Relaxed structures from a DFT study of C on In's site at the In core of the 90° Shockley partial in InP (F-43m)

They can include metastable forms and reference structures, such as a clean host or a free molecule. Learned potentials proposed many of the starting structures, and made any amorphous part.

The defect in the dipole's cell (CIn287P288, charge +1), relaxed in r2SCAN:
576
Lattice="20.4103 -20.5032 0.021 22.9027 20.5032 -0.0398 0 0 16.707" pbc="T T T"
P 11.419 -10.658 0.026
P 18.674 -10.669 0.006
In 21.09 -9.821 0.005
P 21.136 -7.261 0.006
P 28.308 -7.293 0.005
In 23.547 -6.403 0.003
In 30.703 -6.443 0.027
In 8.988 -6.296 0.022
P 30.781 -3.875 0.013
P 37.693 -3.93 -0.001
P 23.691 -3.841 -0.003
P 8.917 -3.713 0.01
In 3.969 -2.972 0.006
In 26.1 -2.97 -0.009
P 36.882 2.941 -0.009
P 22.06 2.988 -0.015
P 15.022 3.075 0.031
In 17.384 3.903 0.004
In 24.482 3.863 -0.015
P 17.441 6.442 0.014
P 24.602 6.421 -0.006
P 31.885 6.363 0.04
In 12.662 7.23 -0.012
In 19.833 7.284 -0.002
In 27.024 7.275 0
In 34.308 7.259 -0.005
P 12.649 9.77 -0.005
P 19.842 9.834 0.006
P 27.067 9.841 -0.005
In 15.041 10.616 0.037
In 22.238 10.697 -0.008
In 29.487 10.713 0.008
P 22.188 13.256 -0.015
P 29.475 13.287 -0.013
In 17.39 14.023 -0.002
In 24.592 14.112 -0.021
In 19.639 17.495 -0.034
In 31.866 3.782 0.113
P 15.006 13.166 0.091
In 14.521 0.571 0.188
In 33.183 -3.091 0.289
P 33.931 -0.616 0.901
In 12.059 0.578 1.491
P 36.006 -0.626 1.74
P 12.75 -3.678 1.932
In 12.671 -6.265 2.034
P 30.039 -0.502 2.008
P 22.921 -0.426 2.036
In 25.37 0.44 1.984
In 40.873 0.458 2.016
In 9.087 7.236 2.022
In 23.228 17.519 2.044
P 22.88 20.07 1.997
P 17.632 -17.496 2.082
In 20.045 -16.642 2.08
P 19.917 -14.088 2.09
P 27.086 -14.049 2.068
In 15.031 -13.252 2.1
In 22.325 -13.239 2.085
P 15.034 -10.669 2.099
P 22.287 -10.682 2.091
P 29.462 -10.719 2.076
In 31.862 -9.909 2.093
In 17.463 -9.812 2.097
In 24.689 -9.828 2.086
In 10.216 -9.749 2.115
P 31.847 -7.371 2.097
P 24.72 -7.272 2.091
P 10.237 -7.157 2.104
P 17.511 -7.243 2.097
In 19.941 -6.398 2.094
In 27.123 -6.437 2.087
P 27.223 -3.876 2.08
P 5.237 -3.806 2.101
P 20.09 -3.835 2.091
In 36.513 -3.14 2.101
In 22.518 -2.97 2.081
In 29.618 -3.046 2.095
In 7.66 -2.907 2.134
In 15.277 -2.927 2.072
P 15.904 -0.445 2.099
In 4.815 0.434 2.082
In 18.272 0.429 2.097
P 4.385 2.973 2.068
P 11.443 3.015 2.09
P 18.515 2.983 2.089
P 25.705 2.988 2.06
In 35.546 3.726 2.079
In 28.161 3.823 2.072
In 6.73 3.919 2.05
In 13.796 3.941 2.071
In 20.907 3.857 2.086
P 35.51 6.325 2.07
P 21.009 6.414 2.087
P 28.245 6.393 2.081
P 13.85 6.472 2.097
In 30.677 7.245 2.13
In 16.253 7.266 2.103
In 23.41 7.283 2.085
P 16.25 9.81 2.121
P 23.442 9.843 2.082
P 30.709 9.83 2.095
In 18.64 10.666 2.097
In 25.852 10.703 2.081
P 18.589 13.219 2.096
P 25.821 13.267 2.069
In 20.975 14.092 2.076
In 28.236 14.135 2.075
P 20.842 16.649 2.056
In 34.226 -6.543 2.224
P 7.282 -0.365 2.154
P 33.034 2.884 2.25
P 34.166 -4.003 2.411
In 32.344 0.415 2.649
P 12.343 -0.445 3.854
P 39.586 -0.426 4.04
In 28.813 0.421 4.041
In 37.099 0.435 3.986
In 11.646 -2.901 4.112
P 3.549 -0.446 4.118
P 26.422 -0.447 4.133
In 1.142 0.438 4.122
P 14.939 2.978 4.136
P 36.858 2.979 4.147
P 7.877 3.129 4.144
In 39.296 3.856 4.128
P 10.268 6.483 4.139
P 24.442 16.653 4.136
In 19.641 17.534 4.13
P 21.223 -17.516 4.175
In 23.617 -16.655 4.177
P 16.277 -14.084 4.188
P 23.509 -14.103 4.177
In 18.702 -13.234 4.18
In 25.9 -13.242 4.175
P 11.42 -10.67 4.194
P 18.674 -10.672 4.185
P 25.857 -10.696 4.179
In 28.26 -9.888 4.166
In 21.093 -9.825 4.183
In 13.831 -9.749 4.179
P 21.132 -7.264 4.184
P 28.254 -7.346 4.176
P 13.854 -7.161 4.162
In 30.663 -6.597 4.189
In 16.311 -6.365 4.19
In 23.544 -6.408 4.18
In 9.03 -6.238 4.196
P 30.64 -4.074 4.168
P 37.707 -3.896 4.203
P 16.436 -3.804 4.196
P 23.675 -3.848 4.175
P 9.069 -3.63 4.194
In 3.944 -2.99 4.176
In 18.902 -2.968 4.184
In 26.087 -2.999 4.169
P 19.377 -0.438 4.214
In 14.73 0.414 4.171
In 21.801 0.437 4.171
P 29.352 2.942 4.184
P 22.095 2.988 4.166
In 17.329 3.839 4.167
In 10.274 3.95 4.158
In 24.512 3.856 4.156
P 17.418 6.395 4.187
P 24.62 6.42 4.165
P 31.879 6.354 4.242
In 34.309 7.244 4.163
In 12.664 7.295 4.178
In 19.813 7.255 4.176
In 27.038 7.281 4.167
P 12.648 9.831 4.182
P 19.833 9.811 4.179
P 27.082 9.851 4.164
In 15.056 10.621 4.215
In 22.229 10.681 4.171
In 29.503 10.733 4.175
P 22.179 13.239 4.163
P 29.511 13.316 4.158
In 17.398 14.051 4.189
In 24.58 14.097 4.155
In 8.329 0.612 4.303
In 31.847 3.773 4.331
P 15.03 13.159 4.267
In 32.924 -3.124 4.489
P 32.245 -0.635 5.129
In 10.808 0.589 5.551
P 30.165 -0.639 5.951
P 36.129 -0.495 6.131
In 40.829 0.443 6.139
In 29.583 -3.136 6.244
In 7.613 -2.929 6.249
P 6.97 -0.441 6.218
P 4.374 2.982 6.248
P 11.446 3.009 6.215
In 6.736 3.9 6.25
In 13.83 3.867 6.225
In 28.125 3.85 6.247
P 13.844 6.419 6.246
In 9.063 7.288 6.228
P 25.802 13.242 6.242
In 20.975 14.098 6.247
In 28.215 14.101 6.238
P 20.835 16.658 6.222
In 23.223 17.526 6.219
P 22.864 20.079 6.174
P 17.605 -17.507 6.262
In 20.024 -16.653 6.267
P 19.909 -14.096 6.272
P 27.083 -14.06 6.278
In 15.067 -13.191 6.278
In 22.32 -13.249 6.273
P 22.283 -10.691 6.274
P 29.455 -10.677 6.269
P 15.038 -10.615 6.282
In 31.859 -9.872 6.293
In 10.216 -9.766 6.282
In 17.474 -9.797 6.275
In 24.687 -9.839 6.275
P 24.71 -7.285 6.272
P 31.848 -7.335 6.303
P 10.232 -7.179 6.279
P 17.514 -7.235 6.28
In 27.119 -6.475 6.277
In 19.944 -6.396 6.275
In 12.671 -6.295 6.285
P 27.192 -3.917 6.268
P 5.203 -3.848 6.256
P 20.087 -3.838 6.278
P 12.743 -3.71 6.304
In 22.517 -2.976 6.269
In 36.508 -3.043 6.275
In 15.254 -2.935 6.308
P 22.918 -0.434 6.284
In 4.607 0.426 6.252
In 18.171 0.436 6.289
In 25.336 0.452 6.257
P 18.501 2.983 6.257
P 25.685 2.996 6.26
In 20.906 3.846 6.251
In 35.642 3.853 6.278
P 21.008 6.405 6.261
P 28.232 6.411 6.265
P 35.558 6.416 6.255
In 16.239 7.254 6.272
In 23.411 7.268 6.253
In 30.663 7.264 6.307
P 16.246 9.801 6.301
P 23.437 9.829 6.257
P 30.701 9.839 6.271
In 18.64 10.654 6.267
In 25.847 10.681 6.253
P 18.596 13.205 6.267
In 34.239 -6.525 6.37
P 15.726 -0.404 6.354
P 33.222 2.944 6.43
P 34.192 -3.981 6.486
In 33.845 0.466 6.817
P 10.468 -0.504 7.887
In 29.119 0.431 8.195
In 37.364 0.409 8.168
In 3.956 -2.985 8.346
In 26.102 -2.974 8.348
In 11.279 -2.917 8.306
P 26.63 -0.442 8.266
P 39.755 -0.446 8.273
In 1.117 0.43 8.342
In 8.128 0.418 8.287
P 36.88 2.943 8.347
P 7.937 2.983 8.298
P 29.39 2.973 8.314
P 15.033 3.143 8.339
In 10.276 3.938 8.274
In 17.412 3.927 8.347
In 24.482 3.858 8.347
In 39.292 3.865 8.324
P 10.262 6.463 8.311
In 12.667 7.266 8.325
In 34.309 7.262 8.349
P 12.653 9.801 8.344
P 27.052 9.823 8.349
In 22.241 10.697 8.345
P 29.437 13.242 8.336
P 22.182 13.254 8.338
In 24.586 14.104 8.33
P 24.45 16.661 8.308
In 19.641 17.499 8.32
P 21.229 -17.518 8.356
In 23.628 -16.658 8.365
P 16.278 -14.076 8.364
P 23.523 -14.102 8.364
In 18.702 -13.229 8.362
In 25.914 -13.224 8.373
P 11.417 -10.654 8.38
P 18.674 -10.668 8.364
P 25.885 -10.675 8.367
In 28.295 -9.859 8.38
In 21.091 -9.821 8.36
In 13.827 -9.74 8.384
P 21.136 -7.26 8.362
P 28.312 -7.299 8.372
P 13.853 -7.148 8.402
In 8.946 -6.376 8.365
In 16.313 -6.371 8.376
In 23.548 -6.403 8.36
In 30.706 -6.446 8.387
P 30.783 -3.877 8.368
P 37.695 -3.924 8.352
P 8.856 -3.822 8.35
P 16.443 -3.813 8.396
P 23.692 -3.842 8.355
In 18.901 -2.976 8.373
P 3.548 -0.442 8.39
P 19.288 -0.436 8.4
In 21.716 0.438 8.358
P 22.06 2.984 8.354
P 24.596 6.414 8.352
P 31.886 6.363 8.393
P 17.453 6.462 8.36
In 19.846 7.293 8.351
In 27.018 7.26 8.356
P 19.845 9.841 8.36
In 15.048 10.634 8.388
In 29.471 10.678 8.362
P 15.009 13.181 8.444
In 17.395 14.031 8.351
In 14.732 0.617 8.459
In 31.867 3.782 8.466
In 33.185 -3.091 8.644
In 12.095 0.859 9.161
P 33.934 -0.616 9.253
P 36.008 -0.628 10.094
In 25.371 0.438 10.35
P 11.444 3.024 10.339
P 17.628 -17.5 10.44
In 20.039 -16.644 10.444
P 19.915 -14.09 10.447
P 27.112 -14.11 10.446
In 22.321 -13.239 10.445
P 22.288 -10.684 10.446
In 24.689 -9.828 10.45
P 24.723 -7.274 10.446
In 27.126 -6.439 10.448
P 27.229 -3.879 10.435
P 5.204 -3.834 10.445
In 22.519 -2.973 10.439
P 30.046 -0.504 10.362
P 22.923 -0.431 10.422
In 40.856 0.453 10.388
P 4.425 2.97 10.424
P 18.48 2.983 10.45
P 25.704 2.985 10.421
In 35.545 3.728 10.434
In 6.806 3.845 10.398
In 20.883 3.849 10.445
In 28.16 3.821 10.428
In 13.795 3.977 10.397
P 35.508 6.328 10.425
P 20.995 6.406 10.447
P 28.243 6.39 10.438
P 13.843 6.498 10.434
In 16.252 7.274 10.448
In 23.398 7.273 10.442
P 23.431 9.833 10.439
In 25.842 10.689 10.436
P 25.803 13.251 10.423
In 20.973 14.089 10.431
In 28.218 14.109 10.426
P 20.839 16.646 10.41
In 23.226 17.513 10.399
P 22.857 20.062 10.391
In 15.027 -13.248 10.454
P 29.47 -10.754 10.465
P 15.031 -10.664 10.456
In 31.864 -9.924 10.459
In 10.218 -9.751 10.472
In 17.462 -9.812 10.455
P 31.847 -7.383 10.457
P 10.227 -7.158 10.46
P 17.512 -7.245 10.463
In 19.942 -6.403 10.452
In 12.625 -6.155 10.465
P 20.092 -3.842 10.457
P 12.63 -3.505 10.475
In 36.514 -3.143 10.457
In 7.625 -2.964 10.46
In 29.623 -3.048 10.451
In 15.206 -2.891 10.452
P 7.262 -0.419 10.504
In 4.793 0.425 10.459
In 18.139 0.437 10.51
In 9.108 7.194 10.454
In 30.677 7.242 10.486
P 16.247 9.816 10.473
P 30.709 9.826 10.451
In 18.639 10.667 10.451
P 18.587 13.219 10.45
In 34.225 -6.548 10.582
P 15.696 -0.384 10.582
P 33.034 2.885 10.605
P 34.166 -4.007 10.766
In 32.35 0.415 11.003
In 37.088 0.431 12.344
P 39.571 -0.435 12.405
In 28.823 0.423 12.394
P 21.243 -17.518 12.527
In 23.641 -16.659 12.524
P 16.275 -14.092 12.534
P 23.513 -14.108 12.531
In 25.908 -13.261 12.526
In 18.697 -13.24 12.533
P 18.676 -10.68 12.536
P 25.862 -10.712 12.532
In 28.265 -9.902 12.537
In 21.091 -9.83 12.534
In 13.826 -9.737 12.53
P 28.256 -7.358 12.537
P 21.14 -7.272 12.534
P 13.851 -7.142 12.519
In 30.663 -6.605 12.548
In 23.546 -6.409 12.531
In 9.008 -6.272 12.549
In 16.309 -6.345 12.545
P 30.642 -4.081 12.523
P 23.684 -3.853 12.525
P 16.417 -3.782 12.545
P 8.985 -3.679 12.55
In 3.942 -3.002 12.531
In 18.887 -2.967 12.536
In 26.091 -2.997 12.52
P 3.57 -0.457 12.503
P 26.436 -0.448 12.486
In 1.156 0.436 12.495
In 21.744 0.435 12.529
In 8.589 0.511 12.522
In 14.202 0.511 12.526
P 29.355 2.944 12.539
P 7.962 2.99 12.505
P 14.857 3.008 12.491
P 22.072 2.982 12.523
P 36.853 2.976 12.502
In 17.274 3.836 12.519
In 24.495 3.849 12.511
In 39.292 3.849 12.482
P 10.317 6.291 12.528
P 17.39 6.391 12.541
P 24.61 6.412 12.521
In 19.791 7.248 12.533
In 34.309 7.248 12.52
In 27.03 7.273 12.521
P 12.642 9.785 12.544
P 19.823 9.804 12.535
P 27.073 9.842 12.52
In 22.22 10.675 12.528
In 29.493 10.721 12.53
P 22.174 13.233 12.519
P 29.49 13.3 12.513
In 17.39 14.038 12.546
In 24.577 14.09 12.512
P 24.44 16.647 12.491
In 19.637 17.526 12.487
P 11.419 -10.663 12.555
P 37.703 -3.908 12.559
P 19.298 -0.43 12.59
In 10.375 3.708 12.578
P 31.88 6.357 12.599
In 12.666 7.244 12.554
In 15.047 10.596 12.575
P 15.024 13.138 12.624
In 11.414 -2.624 12.675
In 31.849 3.775 12.686
In 32.926 -3.13 12.845
P 11.302 0.046 13.047
P 32.249 -0.639 13.482
P 30.169 -0.639 14.304
P 36.122 -0.502 14.487
P 7.217 -0.413 14.499
In 4.778 0.437 14.546
In 40.829 0.439 14.494
P 22.866 20.073 14.531
P 17.609 -17.51 14.611
In 20.029 -16.657 14.613
P 19.905 -14.1 14.622
P 27.108 -14.093 14.61
In 22.314 -13.251 14.62
In 15.07 -13.205 14.622
P 22.279 -10.693 14.624
P 29.468 -10.738 14.62
P 15.047 -10.634 14.612
In 10.216 -9.756 14.644
In 17.477 -9.803 14.621
In 24.68 -9.838 14.616
P 24.709 -7.284 14.621
P 10.228 -7.164 14.639
P 17.526 -7.242 14.614
In 27.114 -6.468 14.624
In 19.953 -6.4 14.619
In 12.658 -6.268 14.625
P 27.192 -3.912 14.619
P 5.2 -3.836 14.621
P 20.097 -3.845 14.612
P 12.738 -3.673 14.62
In 29.583 -3.135 14.596
In 36.505 -3.051 14.63
In 22.522 -2.98 14.613
In 7.61 -2.945 14.614
In 15.233 -2.87 14.642
P 22.923 -0.439 14.608
In 17.981 0.447 14.615
In 25.338 0.454 14.598
P 4.416 2.978 14.585
P 18.453 2.978 14.603
P 25.684 2.998 14.608
In 20.869 3.836 14.602
In 6.791 3.864 14.592
In 28.125 3.853 14.6
In 35.639 3.851 14.632
P 13.801 6.313 14.625
P 20.993 6.398 14.614
P 28.232 6.414 14.618
P 35.557 6.413 14.609
In 9.105 7.213 14.578
In 16.195 7.198 14.639
In 23.399 7.264 14.608
P 23.435 9.827 14.612
P 30.702 9.846 14.626
In 18.619 10.631 14.624
In 25.846 10.685 14.609
P 18.587 13.187 14.622
P 25.809 13.248 14.599
In 20.967 14.088 14.603
In 28.224 14.109 14.6
P 20.835 16.651 14.578
In 23.224 17.521 14.576
In 31.859 -9.895 14.651
P 31.846 -7.355 14.659
In 34.235 -6.538 14.725
P 15.466 -0.319 14.661
C 11.149 0.74 14.7
P 11.403 2.555 14.693
In 13.758 3.73 14.657
In 30.663 7.27 14.663
P 16.226 9.757 14.659
P 34.19 -3.992 14.841
P 33.22 2.942 14.784
In 33.842 0.464 15.174
P 10.655 -0.184 16.17
In 29.118 0.432 16.545
In 37.361 0.407 16.519
In 11.339 -2.75 16.575
P 39.751 -0.45 16.624
P 19.287 -0.43 16.647
P 26.63 -0.44 16.61
P 21.239 -17.52 16.696
In 23.637 -16.661 16.697
P 16.279 -14.079 16.714
P 23.522 -14.104 16.702
In 18.702 -13.23 16.713
In 25.908 -13.218 16.684
P 25.881 -10.669 16.701
In 28.29 -9.852 16.7
In 13.841 -9.777 16.711
P 13.887 -7.202 16.686
In 16.329 -6.371 16.7
P 16.465 -3.813 16.689
In 18.914 -2.971 16.7
P 3.639 -0.419 16.674
In 1.178 0.432 16.661
In 21.714 0.441 16.663
In 8.229 0.467 16.65
P 7.901 3.005 16.695
P 29.39 2.973 16.665
In 10.299 3.789 16.694
In 39.295 3.863 16.673
P 10.284 6.347 16.654
P 24.462 16.671 16.667
